Computed values

otherwise H-saturated Ge(110), reaction B(CH3)3(g) → B(CH3)2* + CH3* (dissociative adsorption) at two bonded surface atoms (bare Ge and bare Ge), 1.36 nm² slab cell / transition-state theory on HSE06-D3(BJ)//r²SCAN+rVV10 with a ωB97M-V cluster correction (remark: r2SCAN+rVV10 missed its lab check on barriers) / common logarithm of the rate constant in s⁻¹ for the adsorbed reactant to cross the barrier at 300 °C: 4.8 / common logarithm of the rate constant in s⁻¹ for the adsorbed reactant to cross the barrier at 400 °C: 5.9 / common logarithm of the rate constant in s⁻¹ for the adsorbed reactant to cross the barrier at 500 °C: 6.7
hydroxylated monoclinic HfO2 (-111) with terminal and bridging OH densities of 2.3 and 2.3 nm⁻² respectively, reaction O-H* + AsCl3 → O-AsCl2* + HCl (first ligand exchange), periodic cell with a 1.31 nm² cross section / transition-state theory on r²SCAN+rVV10 (remark: this method missed its lab check on barriers; the products lie above the transition state; the reference surface relaxed to a lower form; the surface rearranged as it relaxed) / lg(k/s⁻¹) for passage over the barrier from the adsorbed state at 100 °C: 7.5 / lg(k/s⁻¹) for passage over the barrier from the adsorbed state at 200 °C: 8.6 / lg(k/s⁻¹) for passage over the barrier from the adsorbed state at 300 °C: 9.2 / lg(k/s⁻¹) for passage over the barrier from the adsorbed state at 400 °C: 9.7
Ag(111) clean surface, reaction MoCl5 → MoCl4* + Cl* (dissociative adsorption), 1.15 nm² slab cell / transition-state theory on r²SCAN+rVV10 (remark: this method missed its lab check on barriers) / common logarithm of the rate constant in s⁻¹ for the adsorbed reactant to cross the barrier at 100 °C: 7.2 / common logarithm of the rate constant in s⁻¹ for the adsorbed reactant to cross the barrier at 200 °C: 8.4 / common logarithm of the rate constant in s⁻¹ for the adsorbed reactant to cross the barrier at 300 °C: 9.1 / common logarithm of the rate constant in s⁻¹ for the adsorbed reactant to cross the barrier at 400 °C: 9.7
α-cristobalite SiO2(101) with 4.9 single silanols per nm², reaction O-BMe2* + NH3 → O-BMe(NH2)* + CH4 (co-reactant's ligand exchange; following O-H* + BMe3 → O-BMe2* + CH4; the grafted B is bonded to one O of the surface), 1.63 nm² cell / transition-state theory on HSE06-D3(BJ)//r²SCAN+rVV10 (remark: r2SCAN+rVV10 missed its lab check on barriers) / lg(k/s⁻¹) for passage over the barrier from the adsorbed state at 300 °C: -2.0 / lg(k/s⁻¹) for passage over the barrier from the adsorbed state at 400 °C: 0.0
hydroxylated α-Al2O3(0001) surface (15.3 bridging OH nm⁻²), reaction O-H* + Ga2Cl6 → O-Ga2Cl5* + HCl (first ligand exchange), 1.37 nm² slab cell / transition-state theory on HSE06-D3(BJ)//r²SCAN+rVV10 (remark: r2SCAN+rVV10 missed its lab check on barriers; a barrierless path may exist; a higher saddle may lie on the way; the products lie above the transition state) / common logarithm of the rate constant in s⁻¹ for the adsorbed reactant to cross the barrier at 100 °C: -1.5 / common logarithm of the rate constant in s⁻¹ for the adsorbed reactant to cross the barrier at 200 °C: 1.6 / common logarithm of the rate constant in s⁻¹ for the adsorbed reactant to cross the barrier at 300 °C: 3.7 / common logarithm of the rate constant in s⁻¹ for the adsorbed reactant to cross the barrier at 400 °C: 5.1
θ-TaN(0001), with a full layer of NH in the places of the next N, reaction N-TaCl4* + NH2 → N-TaCl3(NH2)* + Cl (ligand's substitution by a radical; following N-H* + TaCl5 → N-TaCl4* + HCl; the grafted Ta is bonded to one N of the surface), 0.89 nm² cell / transition-state theory on r²SCAN+rVV10 (remark: not checked against measurements; its electronic state is in doubt; the products lie above the transition state) / common logarithm of the rate constant in s⁻¹ for the adsorbed reactant to cross the barrier at 100 °C: 7.3 / common logarithm of the rate constant in s⁻¹ for the adsorbed reactant to cross the barrier at 200 °C: 8.4 / common logarithm of the rate constant in s⁻¹ for the adsorbed reactant to cross the barrier at 300 °C: 9.1 / common logarithm of the rate constant in s⁻¹ for the adsorbed reactant to cross the barrier at 400 °C: 9.6
otherwise adsorbate-free GaN(10-10) surface, reaction B(C2H5)3(g) + NH2* → NH(B(C2H5)2)* + C2H6(g) (exchange with a surface group; the two bonds swap partners) at a surface Ga atom, H adsorbed on a neighbouring N atom, 1.32 nm² slab cell / transition-state theory on HSE06-D3(BJ)//r²SCAN+rVV10 (remark: not checked against measurements) / decadic logarithm of the kinetic constant in 1/s for an intermediate crossing the barrier at 700 °C: 7.1 / decadic logarithm of the kinetic constant in 1/s for an intermediate crossing the barrier at 900 °C: 8.1 / decadic logarithm of the kinetic constant in 1/s for an intermediate crossing the barrier at 1100 °C: 8.9
H-covered AlN(0001)-2×2 with N adatoms, reaction B(C2H5)3(g) + H* → B(C2H5)2* + C2H6(g) (exchange with a surface group; the molecule's C atom bonds to the surface group's H atom, and the rest of the molecule stays on the surface) at a surface N adatom, 1.00 nm² cell / transition-state theory on HSE06-D3(BJ)//r²SCAN+rVV10 (remark: not checked against measurements; a higher saddle may lie on the way) / lg k, k in s⁻¹, for barrier crossing from an intermediate at 1100 °C: 9.0 / lg k, k in s⁻¹, for barrier crossing from an intermediate at 1350 °C: 9.7 / lg k, k in s⁻¹, for barrier crossing from an intermediate at 1600 °C: 10.3
RuAl(110) with 1.0 F per nm² on its terrace, etch step *RuF3 + *F → RuF4(g) (the Ru is an adatom, and takes F from the terrace), 1.00 nm² cell / transition-state theory on r²SCAN+rVV10 (remark: not checked against measurements; a higher saddle may lie on the way; r2SCAN+rVV10's magnetism here may be an artefact; the products lie above the transition state) / log10(k/s⁻¹) for barrier crossing at 25 °C: -7.6 / log10(k/s⁻¹) for barrier crossing at 250 °C: 1.3 / log10(k/s⁻¹) for barrier crossing at 600 °C: 6.0
amorphous Si2N2O with NH2, OH and NH surface densities of 1.7, 3.4 and 3.4 nm⁻², respectively, etch step (*O)SiF3 + HF(g) + HF(g) → *OH + HF(g) + SiF4(g) (HF breaking the last Si-O back bond, with a second HF as the proton's relay; once the site has reacted with 2 HF; the site also has a dative bond to *NH2), reactive Si, pre-reaction bond lengths F 1.64, F 1.64, F 1.67, N 1.75, O 1.77 Å, 1.77 Å bond broken, 1.18 nm² supercell / transition-state theory on rev-vdW-DF2//r²SCAN+rVV10 (remark: r2SCAN+rVV10 missed its lab check on barriers; a higher saddle may lie on the way; a proton is already shared or passed in the adsorbed state; its edge-sharing tetrahedra may be unusually reactive; one patch of a glass that a learned potential made; one site of one small amorphous model; other bonds change too; the reference surface relaxed to a lower form; the relay never takes the proton; the surface is metastable, as it has a lower form) / log10 of the rate constant in s⁻¹ for passage from the adsorbed state through the TS at 25 °C: -16.7 / log10 of the rate constant in s⁻¹ for passage from the adsorbed state through the TS at 250 °C: -3.9 / log10 of the rate constant in s⁻¹ for passage from the adsorbed state through the TS at 600 °C: 3.0
clean monoclinic WO3(001), reaction WF6 → WF5* + F* (dissociative adsorption), 1.08 nm² slab cell / transition-state theory on ωB97M-V//r²SCAN+rVV10 (remark: r2SCAN+rVV10 missed its lab check on barriers) / common logarithm of the rate constant in s⁻¹ for the adsorbed reactant to cross the barrier at 300 °C: 6.5 / common logarithm of the rate constant in s⁻¹ for the adsorbed reactant to cross the barrier at 400 °C: 7.1
H-terminated Si(100)-(2×1), one H per dimer atom, etch step (*Si)2(*SiH)SiF + HF(g) + H2O(g) → (*Si)2SiF2 + *SiH2 + H2O(g) (HF breaking the Si-Si dimer bond, with H2O as the proton's relay), lateral cell area of 1.18 nm² / transition-state theory on r²SCAN+rVV10 (remark: this method missed its lab check on barriers) / lg(k/s⁻¹) at 25 °C, reactant already adsorbed: -5.9 / lg(k/s⁻¹) at 250 °C, reactant already adsorbed: 1.5
(0001) face of 4H-SiC with one OH bound to each top Si atom, reaction O-H* + WF6 → O-WF5* + HF (first ligand exchange), 0.98 nm² slab cell / transition-state theory on HSE06-D3(BJ)//r²SCAN+rVV10 with a ωB97M-V cluster correction (remark: r2SCAN+rVV10 missed its lab check on barriers; a lower path may exist; on the hexagonally stacked one of this polytype's two terraces) / common logarithm of the rate constant in s⁻¹ for the adsorbed reactant to cross the barrier at 300 °C: 2.9 / common logarithm of the rate constant in s⁻¹ for the adsorbed reactant to cross the barrier at 400 °C: 4.0
H-covered GaP(001), 2×2 reconstructed, reaction Ga(C2H5)3(g) + H* → Ga(C2H5)2* + C2H6(g) (exchange with a surface group; the molecule's C atom bonds to the surface group's H atom, and the rest of the molecule stays on the surface) at a surface P atom, a single H on every dimer, surface cell of 1.18 nm² / transition-state theory on ωB97M-V//r²SCAN+rVV10 (remark: not checked against measurements) / common logarithm of the rate constant in s⁻¹ for the adsorbed reactant to cross the barrier at 400 °C: 4.4 / common logarithm of the rate constant in s⁻¹ for the adsorbed reactant to cross the barrier at 550 °C: 5.9 / common logarithm of the rate constant in s⁻¹ for the adsorbed reactant to cross the barrier at 700 °C: 6.9
LaF3(0001), ligand transfer F* + ZrCl4 → Cl* + ZrFCl3, which hands Cl to a top La atom (originally bonded to 9 F), 1.33 nm² cell / transition-state theory on ωB97M-V//r²SCAN+rVV10 (remark: r2SCAN+rVV10 missed its lab check on barriers; a higher saddle may lie on the way; a lower path may exist; the products lie above the transition state) / lg(k/s⁻¹) at 150 °C, reactant already adsorbed: 5.4 / lg(k/s⁻¹) at 250 °C, reactant already adsorbed: 6.7 / lg(k/s⁻¹) at 350 °C, reactant already adsorbed: 7.6
Cl-terminated Ge(001)-(2×1) except at the reaction site, reaction CH3* + H* → CH4(g) (recombinative desorption) at the two atoms of one dimer (Ge-CH3 and Sn-H), 2.56 nm² slab cell / transition-state theory on rev-vdW-DF2//r²SCAN+rVV10 (remark: r2SCAN+rVV10 missed its lab check on barriers; the surface rearranged as it relaxed) / log10(k/s⁻¹) at 300 °C: -1.0 / log10(k/s⁻¹) at 400 °C: 1.2 / log10(k/s⁻¹) at 500 °C: 2.7